| formula | symmetry | system | theory | remark | result |
|---|---|---|---|---|---|
| Ca$_4$In$_2$O | I4$_1$/amd | (001) surface plane, 6.8 Å slab | vdW-DF-cx | doubtful | mean density of states in a window of roughly ±0.2 eV centred on E$_F$ 0.819 states/eV per atom |
| MoCrC | P3m1 | (11-20) surface plane, 5.9 Å slab | TASK | - | mean density of states in a window of roughly ±0.2 eV centred on E$_F$ 0.654 states/eV per atom; spin polarization near E$_F$ 29.82 %; largest single-site spin moment (m$_{max}$) 2.829 μ_B |
| Ca2Pd4InSn | - | (10-10) film, about 8 Å thick | mBEEF | - | mean density of states in a window of roughly ±0.2 eV centred on E$_F$ 0.461 states/eV per atom |
| Sc$_3$RuRh$_2$Ga$_3$ | P-62m | (10-10) surface plane, 12.6 Å slab | r2SCAN+SOC | - | mean density of states in a window of roughly ±0.2 eV centred on E$_F$ 0.584 states/eV per atom |
| NiAs-type IrSb | - | (11-20) surface plane, 8.0 Å slab | r2SCAN meta-GGA | doubtful | mean density of states in a window of roughly ±0.2 eV centred on E$_F$ 0.528 states/eV per atom |
| L12 Ni3Ge | Pm-3m | (311) surface, 6.4 Å film | BEEF-vdW | - | mean density of states in a window of roughly ±0.2 eV centred on E$_F$ 1.079 states/eV per atom |
| Fe$_4$Pt$_2$Pd$_3$ | C2/m | - | DFT (PBEsol) | - | mean density of states in a window of roughly ±0.2 eV centred on E$_F$ 0.734 states/eV per atom; spin polarization near E$_F$ -54.27 %; Voigt–Reuss–Hill shear modulus 88.20 GPa; polycrystalline Young's modulus (Hill) 232.4 GPa; largest single-site spin moment (m$_{max}$) 3.025 μ_B; VRH Poisson's ratio 0.318 |
| Ti5Sb3 | I4/mcm | (101) surface, 4.8 Å film | r2SCAN meta-GGA | - | mean density of states in a window of roughly ±0.2 eV centred on E$_F$ 1.035 states/eV per atom |
| FePd$_3$ | I4/mmm | (100) surface plane, 7.7 Å slab | BLYP | - | mean density of states in a window of roughly ±0.2 eV centred on E$_F$ 0.808 states/eV per atom; spin polarization near E$_F$ -59.37 %; largest single-site spin moment (m$_{max}$) 3.395 μ_B |
| MnRuNiGa | F-43m | (110) surface plane, 4.1 Å slab | PBEsol+SOC | - | mean density of states in a window of roughly ±0.2 eV centred on E$_F$ 1.077 states/eV per atom; largest single-site spin moment (m$_{max}$) 3.512 μ_B; maximum on-site orbital magnetic moment (absolute value) 0.052 μ_B |
| Y$_3$NiSn$_5$ | P-62m | (10-10) surface plane, 13.3 Å slab | r2SCAN+rVV10 | - | mean density of states in a window of roughly ±0.2 eV centred on E$_F$ 0.482 states/eV per atom |
| ThCd$_2$ | P6/mmm | - | HISS | doubtful | mean density of states in a window of roughly ±0.2 eV centred on E$_F$ 0.703 states/eV per atom; average v$_F$ 4.999 10⁵ m/s |